First-principles data

| formula | space group | method | BSE-calculated cross-section σ at the first peak of the nitrogen K-edge NEXAFS spectrum [Mb] |
|---|---|---|---|
| NHF₆ | P3m1 | the Bethe-Salpeter equation for an X-ray absorption spectrum (on r²SCAN's bands) | 30.526 |
| H₃F₆N | R3 | the Bethe-Salpeter equation for an X-ray absorption spectrum (on r²SCAN's bands) | 25.625 |
| NO₂PF₆ | C2/m | the Bethe-Salpeter equation for an X-ray absorption spectrum (on r²SCAN's bands) | 15.235 |
| NH₃OF₄ | R3 | the Bethe-Salpeter equation for an X-ray absorption spectrum (on r²SCAN's bands) | 17.405 |